## a-InGaZnO4 (cooling rate 270 K/ps), O atom (bonded to 2 In and 1 Ga at 1.81 to 2.18 Å), undefected host, quenched structure no. 8
HSE06 on r2SCAN geometries results
remark: such values missed their lab check; a learned potential made the glass
NQCC C_Q for ¹⁷O: 5.22 MHz